Simulation summary

Task: estimate the r2SCAN+rVV10 result for HgCdP4 (space group C222_1, #20).
Answer: crystallographic density D_x 5.49 g/cm^3, decomposition energy (negative if stable) 39 meV atom⁻¹ and cohesive energy E_c 2.78 eV per atom